First-principles data

- Sb_6 on clean Si(100)-p(2×2) with buckled dimers, before reaction with the surface: r2SCAN+rVV10 (remark: this method missed its lab check) flat-lying to heaped or upright conversion energy 0.67 eV